Calculations on an O atom (bonded to 4 Ga at 1.98 to 2.15 Å) in amorphous Ga2O3 (defect-free, quenched sample 2) with r2SCAN (remark: such values missed their lab check; a learned potential made the glass; the sign means little, as η is near 1) yield a quadrupole coupling C_Q of ¹⁷O of 2.65 MHz and a field-gradient asymmetry η of 0.92.
Calculations on an O atom (bonded to 1 In, 1 Ga and 2 Zn; 3.01 Å from the defect) at an O vacancy holding one H (charge +1; as H on metal; the missing O was bonded to 1 Ga and 2 Zn; nearest metals Ga at 1.9 Å, Zn at 2.1 Å, Zn at 2.2 Å, Zn at 3.0 Å and Ga at 3.0 Å) in underdense amorphous InGaZnO4 of density 5.24 g/cm³ with LAK on r²SCAN geometries (remark: such values missed their lab check; a learned potential made the glass; includes a lasting rearrangement of the glass) yield a quadrupole coupling C_Q of ¹⁷O of -1.71 MHz.
Calculations on an O atom (bonded to 2 Ga and 1 Zn; 3.03 Å from the defect) at an O vacancy (charge +2; the missing O was bonded to 2 Ga and 1 Zn; nearest metals Zn at 2.6 Å, Ga at 3.0 Å, Zn at 3.1 Å, Ga at 3.1 Å and In at 3.1 Å) in amorphous In-Ga-Zn oxide (In:Ga:Zn = 1:1:4) with r2SCAN (remark: such values missed their lab check; a learned potential made the glass; includes a lasting rearrangement of the glass) yield a quadrupole coupling C_Q of ¹⁷O of 5.49 MHz and a field-gradient asymmetry η of 0.38.
With LAK on r²SCAN geometries, we obtain for an O atom (bonded to 2 Ga and 1 Zn at 1.82 to 1.98 Å) (the lower in coupling of 2 such) in amorphous Ga-Zn oxide (Ga:Zn = 1:2) (defect-free, quenched sample 1) (remark: such values missed their lab check; a learned potential made the glass) a quadrupole coupling C_Q of ¹⁷O of 4.31 MHz.
With HSE06 on r²SCAN geometries, we obtain for an O atom (bonded to 1 In and 2 Ga; 3.29 Å from the defect) at an O vacancy (charge 0; the missing O was bonded to 4 In; nearest metals In at 1.9 Å, In at 2.1 Å, In at 2.2 Å, Ga at 3.3 Å and In at 3.6 Å) in a-InGaO (In:Ga = 1:2) (remark: such values missed their lab check; a learned potential made the glass) a quadrupole coupling C_Q of ¹⁷O of 5.27 MHz.
With HSE06 on r²SCAN geometries, we obtain for an O atom (bonded to 1 In, 2 Ga and 1 Zn; 3.41 Å from the defect) at interstitial H (charge +1; as a hydroxyl; nearest metals Zn at 2.5 Å, Ga at 2.5 Å, In at 2.6 Å, In at 2.8 Å and In at 2.9 Å) in amorphous In-Ga-Zn oxide (In:Ga:Zn = 3:1:2) (remark: such values missed their lab check; a learned potential made the glass; the sign means little, as η is near 1) a quadrupole coupling C_Q of ¹⁷O of -2.87 MHz.
Calculations on an O atom (bonded to 1 In, 1 Ga and 1 Zn; 3.02 Å from the defect) at interstitial H (charge +1; as a hydroxyl; nearest metals Ga at 2.5 Å, In at 2.7 Å, Ga at 2.8 Å, Zn at 2.8 Å and In at 2.9 Å) in amorphous In-Ga-Zn oxide (In:Ga:Zn = 2:2:1) with LAK on r²SCAN geometries (remark: such values missed their lab check; a learned potential made the glass) yield a quadrupole coupling C_Q of ¹⁷O of 3.37 MHz.
Calculations on an O atom (bonded to 3 Ga; 3.05 Å from the defect) at an O vacancy (charge 0; the missing O was bonded to 2 In and 1 Ga; nearest metals Ga at 1.6 Å, In at 1.7 Å, In at 2.2 Å, Zn at 2.7 Å and Ga at 2.7 Å) in amorphous indium gallium zinc oxide with an atomic ratio of In:Ga:Zn = 1:3:2 with r2SCAN (remark: such values missed their lab check; a learned potential made the glass) yield a quadrupole coupling C_Q of ¹⁷O of 4.92 MHz and a field-gradient asymmetry η of 0.02.